Simulation summary

compound & space group & theory & result \\
\hline
TiTa$_6$Nb$_2$ & P-3m1 & MACE-MPA-0 (machine-learned potential) & elastic constant C44 28.01 GPa; Poisson's ratio (Hill average) 0.431; longitudinal speed of sound in a polycrystal 3.908 km/s; transverse speed of sound in a polycrystal 1.362 km/s; elastic Debye temperature 175.4 K \\
Cd$_2$HgZn$_3$Se$_6$ & P3m1 & PET-OMat-S (machine-learned potential) & elastic constant C44 16.73 GPa; Poisson's ratio (Hill average) 0.326 \\